Simulation summary

r2SCAN predicts that a Zn atom (neighbours O at 1.91, 1.92 and 2.01 Å; H at 1.77 Å; nearest metal Zn at 3.13 Å; 1.77 Å from the defect) at an O vacancy holding two H (charge +1; as two H on metals; the missing O was bonded to 1 Ga and 2 Zn; nearest metals Zn at 1.8 Å, Ga at 2.2 Å, Zn at 2.5 Å, Zn at 3.3 Å and Ga at 3.7 Å) in low-density a-InGaZnO4 (ρ = 5.53 g/cm³) (remark: a learned potential made the glass; the structure isn't a minimum in HSE06; this form is never the stable one in HSE06) has a net s spin on the atom (in its PAW sphere) of -0.007 electrons, a net p spin on the atom (in its PAW sphere) of 0.011 electrons and a net d spin on the atom (in its PAW sphere) of 0.048 electrons.
r2SCAN predicts that an In atom (neighbours O at 2.06, 2.08, 2.19 and 2.43 Å; nearest metal Zn at 3.11 Å; 2.04 Å from the defect) with the most spin in its sphere at an O vacancy (charge +1; the missing O was bonded to 1 In and 2 Zn; nearest metals Zn at 1.9 Å, In at 2.0 Å, Zn at 2.4 Å, Zn at 2.8 Å and In at 3.4 Å) in amorphous In-Ga-Zn-O (In:Ga:Zn = 1:1:2) (remark: a learned potential made the glass; this form is never the stable one in HSE06) has a net s spin on the atom (in its PAW sphere) of 0.085 electrons, a net p spin on the atom (in its PAW sphere) of 0.065 electrons and a net d spin on the atom (in its PAW sphere) of 0.005 electrons.
LAK on r2SCAN geometries gives a Ga atom (neighbours O at 1.76, 1.88 and 1.89 Å; nearest metal Ga at 2.88 Å; 1.39 Å from the defect) with the most spin in its sphere at an O vacancy (charge +1; the missing O was bonded to 2 Ga and 1 Zn; nearest metals Ga at 1.4 Å, Ga at 1.8 Å, Zn at 2.6 Å, Ga at 3.5 Å and Zn at 3.6 Å) in amorphous Ga-Zn mixed oxide with a molar Ga-to-Zn ratio of 2:1 (remark: a learned potential made the glass; this form is never the stable one in HSE06) a net s spin on the atom (in its PAW sphere) of 0.051 electrons, a net p spin on the atom (in its PAW sphere) of 0.077 electrons and a net d spin on the atom (in its PAW sphere) of 0.014 electrons.
LAK on r2SCAN geometries gives an O atom (neighbours Zn at 2.01 Å (which has 4 O), In at 2.18 Å (4 O), In at 2.22 Å (5 O), In at 2.25 Å (6 O); 3.3 Å from the defect) at an O vacancy (charge +1; the missing O was bonded to 2 In and 2 Zn; nearest metals Zn at 2.0 Å, In at 2.1 Å, In at 2.4 Å, Zn at 2.8 Å and In at 3.4 Å) in amorphous In-Ga-Zn-O (In:Ga:Zn = 2:1:3) (remark: a learned potential made the glass; it may ionize in a larger cell; this form is never the stable one in HSE06) a net s spin on the atom (in its PAW sphere) of 0.012 electrons and a net p spin on the atom (in its PAW sphere) of 0.060 electrons.
LAK on r2SCAN geometries gives an In atom (neighbours O at 2.06, 2.08, 2.15, 2.18 and 2.40 Å; nearest metal Zn at 3.03 Å; 3.04 Å from the defect) at interstitial H (charge 0; as H on metal; nearest metals Zn at 2.2 Å, In at 2.5 Å, In at 2.6 Å, In at 2.9 Å and Zn at 3.0 Å) in amorphous In-Zn mixed oxide with a molar In-to-Zn ratio of 1:2 (remark: a learned potential made the glass; the structure isn't a minimum in HSE06; this form is never the stable one in HSE06) a net s spin on the atom (in its PAW sphere) of -0.002 electrons, a net p spin on the atom (in its PAW sphere) of -0.002 electrons and a net d spin on the atom (in its PAW sphere) of 0.000 electrons.
r2SCAN gives an In atom (neighbours O at 2.02, 2.07, 2.10, 2.29 and 2.37 Å; nearest metal Zn at 2.78 Å; 2.72 Å from the defect) at an O vacancy holding one H (charge 0; as H on metal; the missing O was bonded to 3 In; nearest metals In at 2.0 Å, In at 2.0 Å, In at 2.7 Å, In at 3.4 Å and In at 3.5 Å) in amorphous In-Zn mixed oxide with a molar In-to-Zn ratio of 2:1 (remark: a learned potential made the glass; it may ionize in a larger cell; this form is never the stable one in HSE06) a net s spin on the atom (in its PAW sphere) of -0.002 electrons, a net p spin on the atom (in its PAW sphere) of 0.002 electrons and a net d spin on the atom (in its PAW sphere) of 0.005 electrons.
HSE06 on r2SCAN geometries gives an H atom (neighbours Zn at 1.75 Å (which has 3 O), Zn at 1.87 Å (4 O), In at 2.24 Å (3 O); nearest O at 2.48 and 2.60 Å) at an O vacancy holding one H (charge 0; as H on metal; the missing O was bonded to 2 In and 2 Zn; nearest metals Zn at 1.9 Å, Zn at 2.1 Å, In at 2.1 Å, In at 2.3 Å and In at 3.7 Å) in amorphous In-Ga-Zn-O (In:Ga:Zn = 5:1:6) (remark: a learned potential made the glass; this form is never the stable one in HSE06) a net s spin on the atom (in its PAW sphere) of 0.084 electrons.
HSE06 on r2SCAN geometries predicts that an O atom (neighbours Ga at 1.85 Å (which has 4 O), Ga at 1.85 Å (3 O), Zn at 1.98 Å (5 O); 3.0 Å from the defect) at an O vacancy (charge +1; the missing O was bonded to 1 Ga and 2 Zn; nearest metals Ga at 1.8 Å, Zn at 2.0 Å, Zn at 2.3 Å, Zn at 3.1 Å and Zn at 3.1 Å) in amorphous In-Ga-Zn-O (In:Ga:Zn = 1:1:4) (remark: a learned potential made the glass; this form is never the stable one in HSE06) has a net s spin on the atom (in its PAW sphere) of 0.006 electrons and a net p spin on the atom (in its PAW sphere) of 0.044 electrons.
HSE06 on r2SCAN geometries predicts that an O atom (neighbours Ga at 1.80 Å (which has 4 O), Ga at 1.89 Å (4 O), Ga at 2.22 Å (4 O); 2.21 Å from the defect) at an O vacancy (charge +1; the missing O was bonded to 3 Ga; nearest metals Ga at 1.5 Å, Ga at 1.8 Å, Ga at 2.3 Å, Ga at 3.2 Å and Ga at 3.3 Å) in amorphous Ga2O3 (remark: a learned potential made the glass; this form is never the stable one in HSE06) has a net s spin on the atom (in its PAW sphere) of 0.006 electrons and a net p spin on the atom (in its PAW sphere) of 0.054 electrons.
r2SCAN gives a Zn atom (neighbours O at 1.88, 1.95, 1.97 and 2.08 Å; nearest metal Zn at 2.70 Å; 4.21 Å from the defect) at interstitial H (charge 0; as H on metal; nearest metals Zn at 1.8 Å, Zn at 1.8 Å, Zn at 2.6 Å, Zn at 2.7 Å and Zn at 3.1 Å) in amorphous Ga-Zn mixed oxide with a molar Ga-to-Zn ratio of 1:5 (remark: a learned potential made the glass; the structure isn't a minimum in HSE06; this form is never the stable one in HSE06) a net s spin on the atom (in its PAW sphere) of -0.002 electrons, a net p spin on the atom (in its PAW sphere) of 0.001 electrons and a net d spin on the atom (in its PAW sphere) of 0.009 electrons.
r2SCAN predicts that a Ga atom (neighbours O at 1.83, 1.88, 1.94 and 2.08 Å; nearest metal Ga at 2.72 Å; 1.84 Å from the defect) at an O vacancy (charge +1; the missing O was bonded to 2 Ga and 1 Zn; nearest metals Ga at 1.6 Å, Ga at 1.8 Å, Zn at 2.5 Å, Ga at 3.0 Å and Zn at 3.3 Å) in amorphous Ga-Zn oxide (Ga:Zn = 1:1) (remark: a learned potential made the glass; this form is never the stable one in HSE06) has a net s spin on the atom (in its PAW sphere) of 0.021 electrons, a net p spin on the atom (in its PAW sphere) of 0.043 electrons and a net d spin on the atom (in its PAW sphere) of 0.018 electrons.
LAK on r2SCAN geometries gives an O atom (neighbours Ga at 1.93 Å (which has 4 O), Ga at 1.94 Å (4 O), Ga at 2.13 Å (4 O), Ga at 2.16 Å (4 O); 1.75 Å from the defect) at an O vacancy (charge +1; the missing O was bonded to 2 Ga and 2 Zn; nearest metals Ga at 2.0 Å, Ga at 2.1 Å, Zn at 2.5 Å, Zn at 2.7 Å and Ga at 3.1 Å) in amorphous Ga-Zn mixed oxide with a molar Ga-to-Zn ratio of 5:1 (remark: a learned potential made the glass; this form is never the stable one in HSE06) a net s spin on the atom (in its PAW sphere) of 0.024 electrons and a net p spin on the atom (in its PAW sphere) of 0.055 electrons.
r2SCAN gives an In atom (neighbours O at 2.11, 2.19, 2.21, 2.25, 2.34 and 2.42 Å; nearest metal Ga at 3.03 Å; 4.7 Å from the defect) at an O vacancy (charge +1; the missing O was bonded to 2 In, 1 Ga and 1 Zn; nearest metals Ga at 1.8 Å, Zn at 2.0 Å, In at 2.5 Å, In at 3.0 Å and Ga at 3.5 Å) in amorphous In-Ga-Zn oxide (In:Ga:Zn = 5:1:3) (remark: a learned potential made the glass; this form is never the stable one in HSE06) a net s spin on the atom (in its PAW sphere) of 0.001 electrons, a net p spin on the atom (in its PAW sphere) of 0.000 electrons and a net d spin on the atom (in its PAW sphere) of 0.000 electrons.
r2SCAN gives an In atom (neighbours O at 2.06, 2.11, 2.14, 2.20 and 2.24 Å; nearest metal Zn at 2.94 Å; 4.86 Å from the defect) at an O vacancy (charge +1; the missing O was bonded to 1 In and 2 Ga; nearest metals Ga at 1.5 Å, Ga at 1.8 Å, In at 2.2 Å, Ga at 3.4 Å and In at 3.4 Å) in amorphous In-Ga-Zn-O (In:Ga:Zn = 1:4:1) (remark: a learned potential made the glass; this form is never the stable one in HSE06) a net s spin on the atom (in its PAW sphere) of 0.002 electrons, a net p spin on the atom (in its PAW sphere) of 0.001 electrons and a net d spin on the atom (in its PAW sphere) of 0.001 electrons.
HSE06 on r2SCAN geometries gives a Ga atom (neighbours O at 1.83, 1.83 and 1.88 Å; H at 1.56 Å; nearest metal Zn at 2.88 Å; 1.56 Å from the defect) at an O vacancy holding one H (charge 0; as H on metal; the missing O was bonded to 2 Ga and 1 Zn; nearest metals Ga at 1.7 Å, Zn at 1.9 Å, Ga at 1.9 Å, Ga at 2.9 Å and Zn at 3.5 Å) in amorphous In-Ga-Zn-O (In:Ga:Zn = 1:3:2) (remark: a learned potential made the glass; this form is never the stable one in HSE06) a net s spin on the atom (in its PAW sphere) of 0.025 electrons, a net p spin on the atom (in its PAW sphere) of 0.028 electrons and a net d spin on the atom (in its PAW sphere) of 0.006 electrons.
LAK on r2SCAN geometries gives a Zn atom (neighbours O at 1.86 and 1.98 Å; nearest metal Zn at 2.69 Å; 4.74 Å from the defect) with the most spin in its sphere at an O vacancy holding one H (charge 0; as H on metal; the missing O was bonded to 1 Ga and 2 Zn; nearest metals Ga at 1.8 Å, Zn at 1.9 Å, Zn at 2.1 Å, Zn at 3.0 Å and Ga at 3.4 Å) in amorphous Ga-Zn oxide (Ga:Zn = 1:2) (remark: a learned potential made the glass; this form is never the stable one in HSE06) a net s spin on the atom (in its PAW sphere) of 0.126 electrons, a net p spin on the atom (in its PAW sphere) of 0.082 electrons and a net d spin on the atom (in its PAW sphere) of -0.002 electrons.